Simulation summary

dissociation of adsorbed Al(CH3)F into Al(CH3)* and F* on the Al/Rh-terminated (110) surface of RhAl at an Al(CH3) precoverage of 6.9 nm⁻², 1.01 nm² cell; harmonic transition-state theory on rev-vdW-DF2 (remark: this method missed its lab check on clean surfaces' barriers; the surface itself rearranges; the layer rearranges into a higher form than its reference, and a lower one may exist; the saddle has no imaginary mode on a rigid slab); log10 of the backward rate constant in site⁻¹ s⁻¹ at 300 °C and unit coverages 2.1
interstitial O in amorphous Ga-Zn oxide (Ga:Zn = 1:2), Fermi level at the conduction band minimum, against ½O2; HSE06 (remark: a learned potential made the glass; not checked against measurements, and a related check on crystals missed); standard deviation of the formation energy over sites, charge state 0 0.28 eV; standard deviation of the formation energy over sites, charge state -2 0.26 eV